## elementary step HI* → H* + I* on the Si-terminated NbSi$_2$(10$\bar{1}$2) surface bearing 5.2 pre-adsorbed I per nm², 1.53 nm² cell
r2SCAN+rVV10//rev-vdW-DF2 results
remark: the same calculation in rev-vdW-DF2 missed its lab check on clean surfaces' barriers; the surface itself rearranges; any barrier to entering the layer is left out; the saddle is mainly another motion than the bond's breaking
apparent activation barrier, referenced to the gas-phase reactant: -0.37 eV

## hydroxyl-covered (0001) face of alpha-Al$_2$O$_3$ with 15.3 bridged OH groups/nm², band of the symmetric Al-C stretch of CH3 bonded to Al (3 modes per cell) at the reacting site after the step O-SiMe3* + Al2Me6 → O-Al2Me5* + SiMe4 (earlier: SiMe3(NMe2) binds at O-H and loses NMe2 as HNMe2), 1.4 nm² cell
r2SCAN+rVV10 results
remark: the product may have lower forms; less sure, as it couples to atoms that were held
contribution of the assigned motion to the band: 44 %

## non-crystalline InGaZnO$_4$, O atom (bonded to 2 In and 2 Zn; 2.78 Å from the defect) at an O vacancy with one H 2.3 Å away (charge -1; as H on metal; the missing O was bonded to 1 In and 2 Ga; the metals nearest to the vacant site are Ga at 1.5 Å, Zn at 1.6 Å, Zn at 2.3 Å, Ga at 2.5 Å and Ga at 3.0 Å)
HSE06 on r2SCAN geometries results
remark: such values missed their lab check; a learned potential made the glass; metals trap two of the electrons, and in HSE06 such forms are almost never as stable as charge +1
C_Q (e²qQ/h) of ¹⁷O: 2.36 MHz

## Ru [P6$_3$/mmc], (0001) cleavage through a layer of substitutional Se on Ru sites, 3.95 Se per nm² or 1 per 4 primitive cells of the plane, neutral cell, cut between atomic planes 2.13 Å apart
r²SCAN results
tensile stress across the cleavage plane when rigidly opened by 0.25 Å: 24.3 GPa
tensile stress across the cleavage plane when rigidly opened by 0.45 Å: 28.7 GPa
tensile stress across the cleavage plane when rigidly opened by 0.5 Å: 28.8 GPa
tensile stress across the cleavage plane when rigidly opened by 0.65 Å: 28.0 GPa
tensile stress across the cleavage plane when rigidly opened by 0.9 Å: 24.5 GPa
tensile stress across the cleavage plane when rigidly opened by 1.4 Å: 15.5 GPa

## BN [P63/mmc], layered hexagonal structure, in shear on (10-10) along [-12-10], other stresses relaxed
r2SCAN+rVV10 results
shear modulus G at small strain: 364 GPa

## homogeneous gas-phase protolytic reaction between RhF$_6$ and CH$_3$CH$_2$OH producing Rh(CH$_3$CH$_2$O)F$_5$ and HF
ωB97M-V//ωB97X-D3(BJ) results
remark: this method missed its lab check on activation energies
enthalpic barrier on the quartet potential energy surface at 298 K with respect to infinitely separated reactants: -66.1 kJ/mol

## ferroelectric o-phase (Pca21) HfO$_2$ (001) layer between two grounded Ta-terminated TaN (111) contacts, 8 cation planes thick, rock-salt TaN strained to fit the film, abrupt single-domain model, polarization counted from cubic fluorite
r2SCAN+rVV10 results
remark: not checked against measurements; an electrode reconstructed
out-of-plane electric field E$_z$ inside the film (negative if antiparallel to P): 4.8 MV/cm

## otherwise clean Si(001)-2×1 with rebonded SB steps, reaction Br* + H* → HBr(g) (recombinative desorption) at the two atoms of the upper terrace's last dimer (Ge-Br and Ge-H), 4.73 nm² cell
HSE06-D3(BJ)//r2SCAN+rVV10 results
remark: r2SCAN+rVV10 missed its lab check on barriers; a structure isn't fully relaxed; no saddle was found; the steps were kept buckled, though a level form with spins is lower in some methods
ΔE‡: 2.10 eV

## an extra O atom in amorphous W50Si20N30, mean over cells, no tunneling
PBEsol + harmonic transition-state theory on rescaled r2SCAN geometries and vibrations results
remark: not checked against measurements; an unconverged hop may be higher; for H in metallic glasses such barriers are mostly above the measured ones; a learned potential made the glass; may be off by several orders of magnitude
base-10 logarithm of the diffusivity in m²/s at 25 °C: -49.8
base-10 logarithm of the diffusivity in m²/s at 100 °C: -41.1
base-10 logarithm of the diffusivity in m²/s at 400 °C: -25.7

## polar Pca2₁ orthorhombic ZrO$_2$, clamped to the polar phase's (011) plane at -3% biaxial strain, in its own lowest orientation
LDA results
remark: not checked against measurements
relative energy (polar Pca2_1 film = 0): 0.0 meV per formula unit

## gas-phase protolysis Cu(iPr-amd) + (CH3)3CNH2 → Cu((CH3)3CNH) + HiPr-amd, HiPr-amd: N,N'-diisopropylacetamidine, iPr-amd: N,N'-diisopropylacetamidinate
transition-state theory with Eckart tunneling on ωB97M-V//ωB97X-D3(BJ) results
remark: this method missed its lab check on rates; in ωB97M-V at 300 °C it's limited by the products' separation, so only an upper bound; overstated, as the saddle lies below the reactants; the pair may be trapped as a complex
log₁₀ of the rate coefficient in cm³ molecule⁻¹ s⁻¹ at 100 °C in the high-pressure limit: -18.3
log₁₀ of the rate coefficient in cm³ molecule⁻¹ s⁻¹ at 200 °C in the high-pressure limit: -16.2
log₁₀ of the rate coefficient in cm³ molecule⁻¹ s⁻¹ at 300 °C in the high-pressure limit: -14.8
log₁₀ of the rate coefficient in cm³ molecule⁻¹ s⁻¹ at 400 °C in the high-pressure limit: -13.9

## reaction Ir(hfac)(CO)2* → Ir(CO)2* + hfac* on Ir(211) precovered with 5.5 CH3 per nm², 1.82 nm² cell, hfac: hexafluoroacetylacetonate
rev-vdW-DF2 results
Ir-O bond length in the transition state (breaking bond): 3.01 Å
TS imaginary mode frequency with a frozen slab (absolute value): 75 1/cm
net Bader charge of the adsorbate at the transition state: -0.93 e
zero-point energy correction to the forward activation energy: -0.02 eV